tetragonal CoMo2 in I4/mcm | PBEsol | volume: 13.6 Å3/atom
tetragonal BaMn2PSb in I4mm, AFM, alternating (110) planes | PBEsol | volume: 20.7 Å3/atom